Calculated properties

According to HSE, Sb at the Sn position in kesterite AgCuZnSnSe$_{4}$ has a trap level E$_{t}$ − E$_{v}$ (1+/0) of 0.51 eV and a trap depth E$_{c}$ − E$_{t}$ (1+/0) of 0.28 eV.

According to HSE, a Ge–Mg defect pair ($\mathrm{Ge_{In}}$–$\mathrm{Mg_{In}}$) in bixbyite diindium trioxide has an E$_{bind}$ (Fermi energy at mid-gap, isolated defects minus complex) of 0.40 eV, an E$_{bind}$ (Fermi energy at the conduction band edge, isolated defects minus complex) of 0.40 eV and an E$_{bind}$ (neutral defects, isolated defects minus complex) of 2.24 eV.

According to r2SCAN with HSE06 band edges, Si at the Al position in chalcopyrite copper aluminium disulphide (growth conditions most conducive to defect formation) has a formation energy E$_{f}$ of the defect with charge +1 for a Fermi level at the top of the valence band of -0.63 eV, a formation energy E$_{f}$ of the defect with charge -1 for a Fermi level at the top of the valence band of 4.05 eV, a formation energy E$_{f}$ of the defect with charge -2 for a Fermi level at the top of the valence band of 7.58 eV and a formation energy E$_{f}$ of the defect with charge -3 for a Fermi level at the top of the valence band of 11.15 eV.

According to HSE, interstitial S in rock-salt BaS in Fm-3m has a trap level E$_{t}$ − E$_{v}$ (2+/0) of 0.52 eV, a trap depth E$_{c}$ − E$_{t}$ (2+/0) of 2.59 eV, a trap level E$_{t}$ − E$_{v}$ (0/2−) of 2.86 eV and a trap depth E$_{c}$ − E$_{t}$ (0/2−) of 0.26 eV.